{"formula": "K₂Hg(CN)₄", "sg": "Fd3̄m", "xc": "optB88-vdW", "isotropic modulus of rigidity [GPa]": 1.87, "orientation-averaged Young's modulus [GPa]": 5.42, "Poisson's ratio (polycrystalline average)": 0.451, "elastic tensor component C11 [GPa]": 22.4, "elastic tensor component C12 [GPa]": 16.6, "elastic tensor component C13 [GPa]": 16.6}
{"formula": "rutile TiO₂", "sg": "P4₂/mnm", "xc": "r2SCAN+rVV10", "isotropic modulus of rigidity [GPa]": 119, "orientation-averaged Young's modulus [GPa]": 305, "Poisson's ratio (polycrystalline average)": 0.288, "elastic tensor component C11 [GPa]": 294, "elastic tensor component C12 [GPa]": 209, "elastic tensor component C13 [GPa]": 169, "measured": "shear modulus = 111.5 GPa (polycrystal, 298 K, density 4250 kg/m3, read from graph), Young's modulus = 283 GPa (rutile, ceramic), Poisson's ratio = 0.28 (296 K, purity 99.6%, sample density 4.01 g/cm3), C11 = 280 GPa (rutile, single crystal), C12 = 176 GPa (rutile, single crystal, 293 K), C13 = 150 GPa (rutile)"}
{"formula": "hexagonal close-packed Re", "xc": "BLYP", "isotropic modulus of rigidity [GPa]": 149, "orientation-averaged Young's modulus [GPa]": 387, "Poisson's ratio (polycrystalline average)": 0.300, "elastic tensor component C11 [GPa]": 535, "elastic tensor component C12 [GPa]": 234, "elastic tensor component C13 [GPa]": 198, "measured": "shear modulus = 180 GPa (polycrystal), Young's modulus = 469 GPa (hcp, 293 K), Poisson's ratio = 0.3 (hcp), C11 = 644.5 GPa (hexagonal, single crystal, 293 K, ultrasonic), C12 = 270 GPa (single crystal, 298 K, adiabatic), C13 = 206 GPa (single crystal, 298 K)"}
{"formula": "NbRh₃", "sg": "Pm3̄m", "xc": "r2SCAN+D3", "isotropic modulus of rigidity [GPa]": 166, "orientation-averaged Young's modulus [GPa]": 416, "Poisson's ratio (polycrystalline average)": 0.256, "elastic tensor component C11 [GPa]": 448, "elastic tensor component C12 [GPa]": 203, "elastic tensor component C13 [GPa]": 203}